Simulation summary

## monoclinic Ga2O3, N substitutional on O paired with interstitial Li, charge state 0, at the O site coordinated by 4 Ga at 1.87–2.07 Å
r²SCAN results
remark: such values missed their lab check, which had only other elements
initial-state Ga 2p core-level shift ΔE_B with respect to the perfect crystal for the atom at 3.8 Å from the defect centre: 0.19 eV